Simulation summary

Mo<sub>3</sub>Ta<sub>2</sub>Nb (space group Cmm2) by SOGGA → density of states within about 0.2 eV of the Fermi energy 0.702 states/eV per atom
Ta<sub>2</sub>GeSi<sub>3</sub> (space group C2) by DFT-r2SCAN → density of states within about 0.2 eV of the Fermi energy 0.248 states/eV per atom, Drude plasma energy ħω_p averaged over directions 3.893 eV, ρ<sub>0λ</sub> averaged over transport directions 21.35 10⁻¹⁶ Ω m²